Computed values

| Formula | System | Method | Remark | Result |
|---|---|---|---|---|
| reaction AlI* + H* → Al* + HI* on Al/Cu-terminated η2-CuAl(001) (axes b < c < a) | - | optB88-vdW//rev-vdW-DF2 | the same calculation in rev-vdW-DF2 missed its lab check; the path's real top is probably higher; probably too high; only an estimate, as no saddle converged | activation barrier from the separately adsorbed reactants 1.72 eV |
| gallium nitride GaN | Be–B complex (Be$_\text{i}$–B$_\text{Ga}$), charge +2, Cs symmetry, local vibrational mode: the 12th highest of 13, shared by the defect's Be and B, in a phonon gap | DFT-r2SCAN | its lab check passed, but had no case like this | isotope shift of the harmonic wavenumber (¹⁰B in place of ¹¹B at the defect's B) 2.9 cm-1 |
| tungsten sulfide WS$_{2}$ | tungsten recoil atom, 2H, PKA with 6 S neighbours, 150 atoms, T = 0 K, r2SCAN+rVV10 lattice, direction [-1 0.5 0.5 0.29], 24° from the closest bond vector, passing 1.0 Å from the S atom 2.2 Å ahead, one run with E$_{PKA}$ = 20.6 eV | HSE06 on r²SCAN geometries | not checked against measurements | potential energy over the perfect crystal's (at the trajectory's highest frame) 18.20 eV |
| amorphous InGaZnO$_{4}$ with 6.9 × 10¹⁴ OH groups/cm² | reaction O-H* + ZrCl4 → O-ZrCl3* + HCl (first ligand exchange), A$_{cell}$ = 1.16 nm² | RPBE//r²SCAN+rVV10 | r2SCAN+rVV10 missed its lab check on barriers; a higher saddle may lie on the way; one patch of a glass that a learned potential made; other bonds change too | activation barrier (from the adsorbed state) 0.97 eV; transition-state energy (relative to the separated reactants) 0.01 eV; reverse barrier (from the adsorbed products) 0.17 eV; overall barrier (largest rise from any state to a later one, desorption included) 0.97 eV |
| the aqueous cleavage of the Si-P bond of SiH2(OH)-PH2 (a cluster model of phosphorus-doped silicon) by F⁻ with NH4⁺ | 3 further explicit waters, etchant at 1 mol/L, its parts already together, associative path | DLPNO-CCSD(T)/CBS//B3LYP-D4 plus ωB97M-V/SMD solvation | this method missed its lab check; in ωB97M-V/SMD it lies below a neighboring minimum, so is no barrier from that side | Gibbs energy of the third transition state relative to the separated reactants (H transfer, 25 °C) 25.3 kJ/mol |
| Cl adlayer on the Rh(100) surface | slab cell with a surface area of 1.16 nm² | r²SCAN+rVV10//rev-vdW-DF2 | at best metastable in rev-vdW-DF2; lies above a mixture of thinner and denser layers in rev-vdW-DF2 | mean formation energy per adsorbate (12.0 per nm², against Cl2(g)) -1.52 eV |
| monoclinic HfO$_{2}$ | H–Ca complex (H$_\text{i}$–Ca$_\text{Hf}$), total magnetic moment 0 μB for q = +1 and 1 μB for q = 0, metastable configuration at q = 0 | DFT-HSE06 | one charge is never the lowest (negative U); from an extrapolated curve; such values missed their lab check | relaxation energy (charge +1, from the geometry of charge 0) 2.91 eV |
| beryllium-doped GaAlAs$_{2}$ (P-4m2) with [Be_Ga] = 1.4×10²¹ cm⁻³ (12.5% of that sublattice) | ordered alloy supercell, periodic charge-neutral doping, pristine r2SCAN lattice constants, SOC not included | DFT-r2SCAN | not checked against measurements | energy of the conduction valley at Γ relative to the band edge (undoped host) 0.074 eV; change on doping in the energy of the conduction valley at Γ relative to the band edge -0.014 eV; energy of the conduction valley at 0.94 of the way from Γ to M relative to the band edge (undoped host) 0.303 eV; change on doping in the energy of the conduction valley at 0.94 of the way from Γ to M relative to the band edge -0.050 eV |